{"compound": "amorphous SiO₂ surface with an OH density of 4.1 nm⁻²", "system": "reaction O-[C5H15N2Si]* + HfCl4 → O-HfCl3* + [C5H15N2Si]Cl at a full inhibitor layer of tris(dimethylamino)(methyl)silane (bound by SiMe(NMe2)3 + H* → SiC5H15N2* + C2H7N; 1.4 per nm²), 1.45 nm² cell, gas at 10 Pa", "method": "transition-state theory on ωB97M-V//r2SCAN+rVV10", "remark": "not checked against measurements; an unconfirmed saddle; one patch of a glass that a learned potential made; other bonds change too; the slab has a lower form; with estimated vibrations", "log10 of the net rate per site in s⁻¹, ignoring competing reactions (150 °C)": -5.9, "log10 of the net rate per site in s⁻¹, ignoring competing reactions (250 °C)": -4.8, "log10 of the net rate per site in s⁻¹, ignoring competing reactions (350 °C)": -4.1}
{"compound": "thermal atomic layer deposition of iridium on the Ir(111) surface from Ir(Me-amd)(CO)₂ and Si₂H₆", "system": "doses: 10 Pa for 2 s then 100 Pa for 10 s, with 5 s purges, Me-amd: N,N'-dimethylacetamidinate", "method": "a mean-field microkinetic model on RPBE//rev-vdW-DF2 (worse than guessing on published processes)", "remark": "this model missed its lab check; the model has no sink for the precursor's carbon, so any that stays limits growth; self-limited growth, with solid Ir3Si4 favoured; growth that counts as self-limited may still rise with the dose", "net Ir growth per cycle (400 °C) [atoms/nm²]": 0.23}
{"compound": "(001)-oriented silicon (2×1 surface, bare apart from the active site)", "system": "band of the bend of SiH bonded to three Si (4 modes per cell) at the reacting site before the step H* + H* → H2(g) (at the two atoms of one dimer (Si-H and Si-H)), 2.4 nm² cell", "method": "r2SCAN+rVV10", "harmonic wavenumber (intensity-weighted mean) [cm-1]": 624, "harmonic wavenumber with D in place of H [cm-1]": 458}
{"compound": "amorphous InGaZnO4", "system": "Ga atom (bonded to 4 O; 2.25 Å from the defect) at an O vacancy (charge 0; the missing O was bonded to 1 In, 2 Ga and 1 Zn; nearest metals In at 1.6 Å, Zn at 2.0 Å, Ga at 2.3 Å, Ga at 2.5 Å and Ga at 2.8 Å)", "method": "r2SCAN", "remark": "such values missed their lab check; a learned potential made the glass", "quadrupole coupling C_Q of ⁷¹Ga [MHz]": 39.2, "field-gradient asymmetry η": 0.12}
{"compound": "(-111)-oriented monoclinic HfO₂ after surface hydroxylation (2.3 × 10¹⁴ terminal and 2.3 × 10¹⁴ bridging OH groups/cm²)", "system": "O atom (bonded to C, and to Hf of the surface) of intact adsorbed hexafluoroacetylacetone (enol), coverage 0.76 per nm²", "method": "r2SCAN+rVV10", "remark": "at best metastable, as a reacted form is lower; a bond of the surface opens", "bond length O-C [Å]": 1.30, "bond length O-Hf (to the surface) [Å]": 2.11, "height above the adsorbate-free surface's top heavy atom [Å]": 0.1}
{"compound": "reactant-side complex (gas-phase protolysis, SnCl₂ + N₂H₄ → Sn(NH₂NH)Cl + HCl)", "system": "singlet", "method": "ωB97X-D3(BJ)", "entropy at 298 K and 1 bar relative to the separated reactants [J/(mol K)]": -152.7, "total Hirshfeld charge on the first reactant's atoms [e]": -0.24}
{"compound": "an O vacancy with added F near the interface of amorphous Al2O3 on bixbyite In2O3(001)", "system": "1.2 Å into the amorphous Al2O3 from interface 1", "method": "HSE06", "remark": "one site in one model; a lower structure may be missing; not checked against measurements", "binding energy (positive if bound) relative to a free F atom (Fermi level at the VBM of bixbyite In2O3) [eV]": 2.87, "binding energy (positive if bound) relative to a free F atom (Fermi level at mid-gap of bixbyite In2O3) [eV]": 4.17, "binding energy (positive if bound) relative to a free F atom (Fermi level at the CBM of bixbyite In2O3) [eV]": 5.47}
{"compound": "unsupported 4-cation-layer slab model of the rutile (P42/mnm) TiO₂ (110) surface", "system": "2×1 cell, with 2 × (O replaced by NH) on each face per 38 Å² cell", "method": "one-shot HSE06 on r2SCAN+rVV10 orbitals and geometries", "remark": "not checked against measurements", "surface energy (mean of both faces, relative to the crystal and free NH3 and H2O at 0 K) [J/m2]": 1.29, "energy change from the bare film (per O replaced by NH, taking up NH3 and giving off H2O, negative if favorable) [eV]": 0.991}
{"compound": "a-InGaZnO (In:Ga:Zn = 4:2:3)", "system": "O atom (bonded to 4 In; 2.87 Å from the defect) at an O vacancy holding one H (charge +1; as H on metal; the missing O was bonded to 2 In and 1 Zn; nearest metals In at 2.0 Å, Zn at 2.1 Å, In at 2.1 Å, Ga at 3.5 Å and In at 3.5 Å)", "method": "HSE06 on r2SCAN geometries", "remark": "such values missed their lab check; a learned potential made the glass", "quadrupole coupling C_Q of ¹⁷O [MHz]": 2.55}
{"compound": "reaction Ru(PhEt)(chd)* → Ru(cyclo[C(CHCH3)CHCHCHCHCH])(chd)* + H* on Ru(0001) precovered with 3.8 NH per nm²", "system": "1.59 nm² cell, PhEt: ethylbenzene, chd: 1,3-cyclohexadiene", "method": "RPBE//rev-vdW-DF2", "remark": "the reactant is unbound in this method, so this means little", "activation barrier from the adsorbed reactant [eV]": 0.62}
{"compound": "a-InGaZnO (In:Ga:Zn = 1:2:1)", "system": "O atom (bonded to 3 Ga at 1.85 to 1.90 Å) (the higher in coupling of 2 such), defect-free, quenched sample 4", "method": "HSE06 on r2SCAN geometries", "remark": "such values missed their lab check; a learned potential made the glass", "quadrupole coupling C_Q of ¹⁷O [MHz]": 6.41}
{"compound": "aqueous Si-Si bond oxidation reaction SiH₂(SiH₃)-SiH₃ + HOCl (cluster model of silicon)", "system": "3 further explicit waters, etchant at 1 mol/L, one-step oxidation", "method": "DLPNO-CCSD(T)/CBS//B3LYP-D4 plus ωB97M-V/SMD solvation", "remark": "this method missed its lab check", "Gibbs energy of the reactant complex relative to the separated reactants (25 °C) [kJ/mol]": 32.1, "Gibbs energy of the transition state relative to the separated reactants (2 Si-O bonds form, Si-Si breaks, O-Cl breaks and 2 H transfers, 25 °C) [kJ/mol]": 118.2, "Gibbs energy of the product complex relative to the separated reactants (25 °C) [kJ/mol]": -390.2}
{"compound": "CH* → C* + H* on the Si-terminated (10-12) surface of TaSi₂", "method": "harmonic transition-state theory on optB88-vdW//rev-vdW-DF2", "remark": "the same calculation in rev-vdW-DF2 missed its lab check on barriers; the surface itself rearranges", "log10 of the forward rate constant in s⁻¹ (200 °C)": -1.2, "log10 of the forward rate constant in s⁻¹ (300 °C)": 1.3, "log10 of the forward rate constant in s⁻¹ (400 °C)": 3.1, "log10 of the backward rate constant in s⁻¹ (300 °C, per site at unit coverages)": 7.3}
{"compound": "Pca2₁ ZrO₂ with Sr on 3.12% and W on 3.12% of the cation sites", "system": "stress-free, one quasi-random Zr30SrWO64 cell", "method": "PBEsol", "remark": "not checked against measurements", "mean optical permittivity": 5.55}
{"compound": "corundum (alumina)", "system": "gold at an interstitial site (Auᵢ), net spin 1 μB at charge 0 and 0 μB at charge -1", "method": "HSE06", "remark": "one charge is never the lowest (negative U)", "mass-weighted displacement ΔQ between the charge states (0/-1) [amu^½ Å]": 5.38, "largest displacement of an atom between the charge states (0/-1) [Å]": 0.60}
{"compound": "thermal ALD of rhodium on Rh(111) with Rh(CH₂CHCH₂)₃ as the precursor, followed by NH₃ and then H₂", "system": "doses: 10 Pa for 2 s then 100 Pa for 10 s then 100 Pa for 10 s, with 5 s purges", "method": "a mean-field microkinetic model on rev-vdW-DF2 (worse than guessing on published processes)", "remark": "this model missed its lab check; the model has no sink for the precursor's carbon, so any that stays limits growth; self-limited growth", "net Rh growth per cycle (100 °C) [atoms/nm²]": 0.59, "net Rh growth per cycle (200 °C) [atoms/nm²]": 1.2, "net Rh growth per cycle (300 °C) [atoms/nm²]": 1.3, "net Rh growth per cycle (400 °C) [atoms/nm²]": 1.3}
{"compound": "surface reaction Rh(C₂H₄)₂(a) → Rh(C₂H₄)(a) + C₂H₄(a) on Si-terminated MnP-structured RhSi(011) (axes b < a < c)", "method": "optB88-vdW//rev-vdW-DF2", "remark": "this method puts whole depositions too far uphill", "reaction energy (each species adsorbed separately) [eV]": -0.03}
{"compound": "β-Si3N4(0001) with 6.0 OH and 6.0 NH per nm²", "system": "reaction N-H* + Mo(C6H6)2 → N-Mo(C6H6)(C6H6·H)*, 1.50 nm² cell", "method": "r2SCAN+rVV10", "remark": "not checked against measurements; a structure isn't fully relaxed; the path runs on past a lower product; the path was followed in a higher electronic state; the slab has a lower form", "reaction energy (from the separated reactants to the adsorbed products) [eV]": 1.62}
{"compound": "gas-phase reaction Al(N(CH3)2)2(dmap) → Al(N(CH3)2)2 + dmap", "system": "dmap: 1-dimethylamino-2-propoxide", "method": "rev-vdW-DF2//PBE0-D3(BJ)", "remark": "not checked against measurements", "reaction enthalpy at 298 K [kJ/mol]": 491.1}
{"compound": "bare Cu(111)", "system": "reaction [C8H17S]* + Ru(tmm)(CO)3 → [C8H17S]Ru(tmm)(CO)2* + CO (Ru(tmm)(CO)3 = tricarbonyl(trimethylenemethane)ruthenium) at a full inhibitor layer of 1-octanethiol (bound by OctSH → C8H17S* + ½ H2; 6.1 per nm²), less one molecule per cell,, 1.48 nm² cell", "method": "rev-vdW-DF2//r2SCAN+rVV10", "remark": "not checked against measurements; a structure isn't fully relaxed; from a constrained structure, not a true saddle; other bonds change too", "transition-state energy (relative to the separated reactants) [eV]": 2.98, "activation barrier (from the adsorbed state) [eV]": 3.48}
{"compound": "amorphous Si₄₆N₃₂C₂₆H₂₈ (SiCN:H, [H] = 21 at.%)", "system": "reaction Si-N + H2O → Si-OH + H-N of one molecule with one Si-N bond, lowest found in a search over such bonds", "method": "r2SCAN on r2SCAN+rVV10 geometries", "remark": "the same calculation in r2SCAN+rVV10 missed its lab check on reaction energies; the glass is a bond-switching model; this glass's gap and easiest reactions may be those of defects", "reaction energy (from the free gas and the empty glass, negative if favourable) [eV]": -1.57}
{"compound": "non-crystalline In-Ga oxide of metal composition In:Ga = 1:1", "system": "In atom (bonded to 5 O; 3.61 Å from the defect) at an O vacancy holding one H (charge +1; as H on metal; the missing O was bonded to 1 In and 2 Ga; nearest metals Ga at 1.8 Å, Ga at 2.2 Å, In at 2.5 Å, Ga at 2.8 Å and In at 3.6 Å)", "method": "r2SCAN", "remark": "not checked against measurements; a learned potential made the glass; without the cell's charged background, about 0.2 eV higher per unit of positive charge; with the core hole its sign may differ", "initial-state In 1s binding-energy shift (relative to its element's mean in the defect-free film) [eV]": -0.22, "initial-state In 1s binding-energy shift (relative to the same atom without the defect) [eV]": 0.01}
{"compound": "gaseous SiHBrI", "system": "name: bromoiodosilyl radical", "method": "ωB97M-V//ωB97X-D3(BJ)", "Si 3p share of the orbital emptied by vertical ionization [%]": 42, "I 5p share of the orbital emptied by vertical ionization [%]": 20, "Si 3s share of the orbital emptied by vertical ionization [%]": 15, "Br 4p share of the orbital emptied by vertical ionization [%]": 14, "H 1s share of the orbital emptied by vertical ionization [%]": 5, "root-mean-square radius of the orbital emptied by vertical ionization [Å]": 2.0}
{"compound": "clean Mo(110) surface", "system": "reaction Hf(NMe2)4 → C8H23HfN4* + H* (by C-H scission; Hf(NMe2)4 = tetrakis(dimethylamido)hafnium) at a full inhibitor layer of butanethiol (bound by BuSH → C4H9S* + ½ H2; 5.9 per nm²), less one molecule per cell,, 1.54 nm² cell, gas at 10 Pa", "method": "transition-state theory on optB88-vdW//r2SCAN+rVV10", "remark": "not checked against measurements; a higher saddle may lie on the way; a product has no bond to the surface, and might desorb; an unconfirmed saddle; with estimated vibrations", "log10 of the net rate per site in s⁻¹, ignoring competing reactions (150 °C)": -25.5, "log10 of the net rate per site in s⁻¹, ignoring competing reactions (250 °C)": -21.8, "log10 of the net rate per site in s⁻¹, ignoring competing reactions (350 °C)": -19.3}
{"compound": "the reaction Sc(Me-amd)3(g) + 2 [AlCl3]2(g) + 4 H2(g) → Al3Sc(s) + Al(Me-amd)Cl2(g) + 2 CH3CHNCH3(g) + 2 HCN(g) + 10 HCl(g)", "system": "Me-amd: N,N'-dimethylacetamidinate", "method": "optB88-vdW//rev-vdW-DF2", "remark": "this method missed its lab check, putting depositions too far uphill", "electronic reaction energy [eV]": 17.89, "reaction free energy with each gas at 1 bar (200 °C) [eV]": 11.64, "reaction free energy with each gas at 1 bar (300 °C) [eV]": 10.45, "reaction free energy with each gas at 1 bar (400 °C) [eV]": 9.27}
{"compound": "Ti(C₂H₅)(CH₃)Cl₂* → Ti(CH₃)Cl₂* + C₂H₅* on Al-terminated Al₃Ti(110)", "method": "rev-vdW-DF2", "remark": "this method puts whole depositions too far uphill", "reaction energy (each species adsorbed separately) [eV]": 0.28}
{"compound": "hydroxylated wurtzite ZnO(0001), with 5.6 bridging OH per nm²", "system": "O atom (in C2H5O3Zn; bonded to 2 O) of the adsorbed product of the step O-ZnEt* + O3 → O-Zn(CH2CH2-OOOH)* (earlier: ZnEt2 binds at O-H and loses Et as C2H6), coverage 0.92 per nm²", "method": "r2SCAN on r2SCAN+rVV10 geometries", "remark": "the slab has an unscreened polarization field; the product may have lower forms; less sure, as electrons probably drifted into a level that the hole pulls down", "Bader charge of O (with the core hole, counting its charge) [e]": -0.07, "adsorbate's gain of Bader electrons with the core hole (which overstates the charge transfer)": 0.35}
{"compound": "am-In₂O₃", "system": "O atom (bonded to 3 In at 2.03 to 2.15 Å), defect-free, quenched sample 3", "method": "r2SCAN", "remark": "such values missed their lab check; a learned potential made the glass", "quadrupole coupling C_Q of ¹⁷O [MHz]": 3.63, "field-gradient asymmetry η": 0.46}
{"compound": "amorphous SiO2 on amorphous InGaZnO4 (model 2)", "system": "O vacancy with added 2 F (charge 0; 2.9 Å into the amorphous InGaZnO4 from the interface; nearest its centre are F at 1.1 Å, F at 1.3 Å and Ga at 2.0 Å) in a stack", "method": "PBEsol on HSE06 geometries", "remark": "atoms' shifts narrowly missed their lab check; one small model of the interface; includes a wider rearrangement of the stack", "initial-state Ga 2p binding-energy shift caused by the defect (one atom 2.0 Å from the defect's centre) [eV]": 0.26, "initial-state Zn 2p binding-energy shift caused by the defect (one atom 2.2 Å from the defect's centre) [eV]": 0.11, "initial-state Ga 2p binding-energy shift caused by the defect (one atom 2.4 Å from the defect's centre) [eV]": 0.34, "initial-state O 1s binding-energy shift caused by the defect (one atom 2.8 Å from the defect's centre) [eV]": 0.32, "initial-state O 1s binding-energy shift caused by the defect (one atom 2.9 Å from the defect's centre) [eV]": 0.12, "initial-state O 1s binding-energy shift caused by the defect (one atom 3.0 Å from the defect's centre) [eV]": 0.01}
{"compound": "gas-phase DEA reaction CHClBrI + e⁻ → CClBrI⁻ + H", "method": "PBE0-D3(BJ)//ωB97X-D3(BJ)", "remark": "not checked against measurements", "thermochemical threshold energy at 0 K [eV]": 1.61}
{"compound": "amorphous Si₃₆N₂₂C₂₈H₅₄ (SiCN:H, [H] = 39 at.%)", "system": "reaction Si-C + HBr → Si-Br + H-C of one molecule with one Si-C bond, at the bond with the lowest transition state found", "method": "PBE0-D3(BJ) on r2SCAN+rVV10 geometries", "remark": "barely checked against measurements; the glass is a bond-switching model; probably about 0.2 eV too low, to judge by coupled cluster on molecules; the molecule may have easier ways to react", "activation barrier (from the molecule's lowest state beside the bond) [eV]": 0.33}
{"compound": "clean AlN(10-10) with adsorbed NH₃", "system": "coverage 1.08 per nm², intact", "method": "RPBE-D3//r2SCAN+rVV10", "remark": "not checked against measurements", "adsorption energy (negative if bound) [eV]": -1.73}